First-principles data

Zr-doped wurtzite AlN with Zr on 18.8% of cation sites and charge-compensating vacancies on 6.25% of cation sites, zero external stress, random alloy modelled by one Al36Zr9N48 SQS by DFT (LDA) (remark: not checked against measurements) → cell parameter a 3.206 Å, lattice parameter c 4.911 Å